First-principles data

formula & space group & theory & volume per atom [Å3/atom] \\
\hline
ScZr$_{2}$In intermetallic & I4/mmm, No. 139 & DFT-r2SCAN & 22.5 \\
BaPtZn$_{2}$ intermetallic & R3m, No. 160 & DFT-r2SCAN & 24.2 \\
Ti$_{4}$Nb$_{4}$Ru intermetallic & Fmmm, No. 69 & DFT-r2SCAN & 16.9 \\
cesium praseodymium promethium selenide Cs$_{3}$Pr$_{2}$PmSe$_{6}$ & C2/m, No. 12 & r2SCAN+rVV10 & 34.4 \\